Simulation summary

Zr(HPO₄)(OH)₂(H₂O)₃ + H₃PO₄ = Zr(HPO₄)(H₂PO₄)(OH)(H₂O)₄ (aqueous) (ligand, in any protonation state: phosphate) was studied in r2SCAN-D4/SMD//B3LYP-D4 with no outer waters (remark: not checked against measurements, and ωB97M-V/SMD's mean absolute error on binding constants is 8.1 log units), where its log10 of the equilibrium constant at 25 °C equals 7.9.
Within optB86b-vdW on r2SCAN geometries, Mo migration by the vacancy mechanism in NbN (P-6m2) (on Nb's site, paired with a vacancy of Nb) (remark: not checked against measurements) is found to have a solute-vacancy binding energy (positive if they attract) of 0.10 eV.
P21/c Hf₀.₅Zr₀.₅O₂ with 6.25% of the cations replaced by Si (fully relaxed Hf₁₅Zr₁₅Si₂O₆₄ supercell, one special quasi-random structure) was studied in r2SCAN (remark: not checked against measurements), where its mean optical permittivity equals 4.60.
Magnesium interstitial migration in tetragonal rutile stannic oxide (path: the lowest for long-range travel along one line, charge +2) was studied in PBEsol (remark: not checked against measurements), where its migration barrier equals 0.30 eV, its migration volume (positive if pressure raises the barrier) equals 2.0 Å³, its slope of the migration barrier with tensile biaxial strain in the (001) plane equals -31 meV/% and its slope of the migration barrier with tensile strain under uniaxial stress along [100] equals -6 meV/%.
gaseous TaCl4(NiPr2) was studied in PBE0-D3(BJ), where its dipole moment equals 5.37 D, its HOMO energy equals -7.60 eV, its calculated HOMO-LUMO gap equals 4.73 eV, its zero-point energy equals 526.6 kJ/mol, its standard entropy at 298 K equals 571 J/(mol K) and its harmonic wavenumber of the strongest infrared band equals 344 cm-1.
Zr-doped rocksalt AlN with Zr on 12.5% of cation sites and charge-compensating cation vacancies on 4.17% (fully relaxed Al₄₀Zr₆N₄₈ supercell, one special quasi-random structure) was studied in r2SCAN (remark: the same calculation in r2SCAN+rVV10 missed its lab check), where its energy relative to the wurtzite phase equals 262.9 meV per formula unit.
An O atom (bonded to 2 Ga and 1 Zn; 2.28 Å from the defect) at an O vacancy holding one H (charge -1; as H on metal; the missing O was bonded to 2 In, 1 Ga and 1 Zn; nearest metals In at 1.9 Å, Ga at 1.9 Å, Zn at 2.0 Å, In at 2.7 Å and Ga at 3.6 Å) in amorphous InGaZnO4 (cooled at 270 K/ps) was studied in r2SCAN (remark: not checked against measurements; a learned potential made the glass; it may ionize in a larger cell; metals trap two of the electrons, and in HSE06 such forms are almost never as stable as charge +1; without the cell's charged background, about 0.2 eV higher per unit of positive charge; with the core hole its sign may differ), where its initial-state O 1s binding-energy shift (relative to its element's mean in the defect-free film) equals 0.14 eV and its initial-state O 1s binding-energy shift (relative to the same atom without the defect) equals 0.07 eV.
Within PBEsol (partly with r2SCAN force constants) + T-matrix and Boltzmann transport, hafnium on the gallium site in corundum-type gallia (defect charge +1, conc. 1E20 cm-3, w/o free-carrier scattering, directional avg.) (remark: the same calculation in r2SCAN missed its lab check on dopants that give free carriers; the defect's scattering is probably a little low) is found to have a reduction of the lattice thermal conductivity at 300 K of 16 % and an added thermal resistivity at 300 K of 12 m K/kW.
A Si atom (in SiH; bonded to H, and to 3 Rh of the surface) of reacted SiH2I2 (split into SiH (on Rh), H (on Rh) and 2 × I (on Rh)) on clean Rh(111) (surface concentration Γ = 1.01 nm⁻²) was studied in PBEsol ΔSCF on r2SCAN+rVV10 geometries (remark: not checked against measurements; other products may be lower), where its core-level Si 2p3/2 binding-energy shift (relative to Si bonded to 2 H and 2 I in gaseous SiH2I2, after adding the adsorbate-free surface's work function) equals -3.45 eV.
the gas-phase dissociative ionization e⁻ + SnH2(CO) → SnH2 + CO⁺ + 2 e⁻ was studied in ωB97M-V//ωB97X-D3(BJ) (remark: not checked against measurements), where its thermochemical threshold energy at 0 K equals 14.60 eV.
Within HSE06, a vacancy on an outer site of N in free-standing monolayer MoSi2N4 (remark: not checked against measurements) is found to have a formation energy when neutral (from N2 gas) of 5.50 eV.
Within r2SCAN on HSE06 geometries, a nitrogen-on-aluminum antisite in wurtzite aluminium nitride (No. 186) (charge +3, spin 1/2, about Cs symmetry, nucleus: N with 4 Al at 1.86 to 1.91 Å, 2.9 Å from the atom with the most spin, mean of 2 alike) (remark: in a test radical the isotropic part was over 25% off the all-electron value) is found to have an isotropic ¹⁴N hyperfine coupling a of 4.45 MHz and an axial ¹⁴N hyperfine coupling b (A∥ = a + 2b) of 2.60 MHz.
Within r2SCAN ΔSCF on HSE06 geometries, an In atom (bonded to 5 O at 2.05 to 2.17 Å; 2.2 Å from the defect's centre; 1.1 Å into the amorphous In3GaZn2O8 from the interface) at an O vacancy (charge +2; 0.1 Å into the amorphous In3GaZn2O8 from the interface) in a stack of amorphous Al2O3 on amorphous In3GaZn2O8 (remark: atoms' shifts narrowly missed their lab check; one small model of the interface; includes a wider rearrangement of the stack; atoms move off their sites) is found to have a core-level In 3d binding-energy shift (relative to the mean line inside the amorphous In3GaZn2O8 without the defect) of 0.34 eV.
Within RPBE on r2SCAN geometries, an Ir atom occupying an Ru site in amorphous Ru₅₀Ti₅₀ (mean of the per-site values) (remark: the same calculation in r2SCAN missed its lab check; a learned potential made the glass; sites were chosen for an easy hop of the host's atom) is found to have an activation energy of the vacancy hop relative to Ru's own (barrier difference less binding) of -0.15 eV.
the reaction RuCl₃(g) → RuCl₂(g) + Cl(g) was studied in PBE0-D3(BJ)//ωB97X-D3(BJ) (remark: not checked against measurements), where its bond dissociation energy at 0 K equals 2.44 eV.
Within ωB97X-D3(BJ), the gas-phase protolysis Al(CH3)2Cl + HCl → Al(CH3)Cl2 + CH4 is found to have a Al-C distance (reacting bond in the first reactant) of 1.94 Å, a Al-C Mayer bond order (reacting bond in the first reactant) of 1.10, a Hirshfeld charge on the Al in the first reactant of 0.58 e, a H-Cl distance (reacting bond in the second reactant) of 1.28 Å and a H-Cl Mayer bond order (reacting bond in the second reactant) of 0.99.
The coherent twin boundary with (111) as the twin plane in cubic indium(III) antimonide (No. 216) (rotation twin, +2% biaxial in-plane strain (tension positive)) was studied in r2SCAN, where its expansion normal to the fault equals 0.015 Å and its step in an electron's potential energy across the fault (going towards the cation face) equals 0.008 eV.
Within rev-vdW-DF2, *CH₃O → *HCHO + *H on theta-CuAl₂(001) (Al-terminated) is found to have a C-H distance in the transition state (breaking bond) of 1.53 Å, a magnitude of the transition state's imaginary frequency (rigid slab) of 1177 cm-1, a net Bader charge on the adsorbate in the transition state of -1.53 e and a zero-point correction to the forward barrier of -0.17 eV.
dissociative electron capture by gaseous NHF to give NF + H⁻ was studied in B2GP-PLYP-D3(BJ)//ωB97X-D3(BJ) (remark: not checked against measurements), where its thermochemical threshold energy at 0 K equals 2.56 eV.
Within rev-vdW-DF2, the elementary step CH₂C(O)CHN(CH₂)CH₂O* + * → CH₂N(CH₂)CHC(CH₂)O* + O* on Cu(111) (remark: this method missed its lab check) is found to have an activation barrier from the adsorbed reactant of 0.64 eV.
Within scalar-relativistic LDA, the O + Tc system (two neutral atoms in free space) (for the lowest-energy unrestricted determinant found) (remark: unlike r2SCAN's) is found to have a net number of unpaired spins (0.15 Å apart) of 1 and a net number of unpaired spins (1.5 Å apart) of 1.
the gas-phase dissociative ionization e⁻ + Hf(SiH3)Cl3 → HfCl3 + SiH3⁺ + 2 e⁻ was studied in B2GP-PLYP-D3(BJ)//ωB97X-D3(BJ) (remark: not checked against measurements), where its thermochemical threshold energy at 0 K equals 10.72 eV.
Within transition-state theory on rev-vdW-DF2//r2SCAN+rVV10, H2 adsorbed on a full inhibitor layer of 3-hexyne (bound by hexyne → C6H9* + ½ H2; 3.2 per nm²) on clean Ru(0001) (cell footprint 1.57 nm²) (remark: r2SCAN+rVV10 missed its lab check on layers' densities and losses) is found to have a log10 of the rate constant of molecular desorption in s⁻¹ (150 °C) of 12.0, a log10 of the rate constant of molecular desorption in s⁻¹ (250 °C) of 12.0, a log10 of the rate constant of molecular desorption in s⁻¹ (350 °C) of 11.9 and a log10 of the rate constant of molecular desorption in s⁻¹ (450 °C) of 11.9.
Within B2GP-PLYP-D3(BJ)//ωB97X-D3(BJ), the gas-phase dissociative electron attachment e⁻ + MoCl4(OtBu) → MoCl3(OtBu)⁻ + Cl (remark: not checked against measurements) is found to have a thermochemical threshold energy at 0 K of 0.48 eV.